| Crystal | Space group | Method | Result |
|---|---|---|---|
| ReBaF₆ | R3̄m, #166 | HSE06 | lattice constant a 7.537 angstrom; c 7.437 angstrom; crystal density 5.956 g/cm^3; mean nearest-neighbour (NN) spacing 2.063 angstrom; minimum atomic pair distance r_min 1.953 angstrom |
| IrYO₄ | P2₁/c, #14 | r2SCAN | formation energy -2.1 eV per atom |
| SnTiHfS₆ | Cm, #8 | r2SCAN | hole effective mass (harmonic mean over directions) 0.908 m₀ |
| NbRb₂Br₂I₄ | C2/m, #12 | r2SCAN | V/N 39 Å3/atom |